{"compound": "La₂Ni₂Zn", "space_group": "#71", "method": "r2SCAN+rVV10", "magnetization M [μB per atom]": 0.0}
{"compound": "OsSbTe", "space_group": "#2", "system": "no spin", "method": "r2SCAN+rVV10", "V/N [Å³/atom]": 22}
{"compound": "Ca16Sn15PO48", "space_group": "P-1", "method": "r2SCANh", "magnetization M [μB per atom]": 0.0}
{"compound": "RbZnBr₃", "space_group": "#4", "method": "r²SCAN", "shear modulus G [GPa]": 3, "Young's modulus [GPa]": 9}
{"compound": "Sr₄BiV₆WO₂₂", "space_group": "#1", "method": "r²SCAN", "remark": "the magnetic order is undecided", "maximum local magnetic moment [Bohr magnetons]": 0.67, "μ0M [T]": 0.07, "E(lowest non-FM order) − E(FM) [meV per magnetic atom]": 0.0}
{"compound": "V₄Ga₂N", "space_group": "#141", "method": "r2SCAN+rVV10", "maximum local magnetic moment [Bohr magnetons]": 0.86, "μ0M [T]": 0.31, "abs(P(EF)) [%]": 14, "E(lowest non-FM order) − E(FM) [meV per magnetic atom]": -18}
{"compound": "Cu₁₅Te₈", "space_group": "#156", "method": "r2SCAN+rVV10", "enthalpy of formation [eV per atom]": -0.1}
{"compound": "CaPtTeO₆", "space_group": "#149", "method": "HSE06", "calculated minimum direct band gap [eV]": 4.28}
{"compound": "TiSnO4", "space_group": "Cmmm", "method": "r2SCAN+rVV10", "calculated minimum direct band gap [eV]": 2.23}
{"compound": "Sc₂AsS", "space_group": "#62", "method": "r²SCAN", "magnetization M [μB per atom]": 0.0}
{"compound": "zincblende ZnPo", "method": "QSGW", "minimum direct band gap (QSGW) [eV]": 0.79}
{"compound": "Pd2Cu2H", "space_group": "P4/mmm", "method": "r2SCAN+rVV10", "shear modulus G [GPa]": 63, "Young's modulus [GPa]": 168}
{"compound": "Ca₄Mn₂O₇", "space_group": "#64", "system": "temperature: 1600", "method": "PET-OMat corrected by r2SCAN, by classical dynamics at 300 K", "linear CTE at room temperature (MD, DFT-corrected potential) [×10⁻⁶ K⁻¹]": 15.5}
{"compound": "Ca₇Co₆O₁₉", "space_group": "#1", "method": "r²SCAN", "enthalpy of formation [eV per atom]": -2.1}
{"compound": "Pd₅B", "space_group": "#14", "system": "Cl interstitial defect (Clᵢ)", "method": "r²SCAN", "interstitial chlorine binding energy [eV]": -2.73, "relaxation volume of one Cl interstitial [Å3]": 25.3, "net cell magnetic moment change ΔM for one added Cl atom [Bohr magnetons]": 0.00}
{"compound": "HfGeTe₄", "space_group": "#36", "system": "(041) surface", "method": "r2SCAN+rVV10", "surface formation energy [J/m2]": 0.3}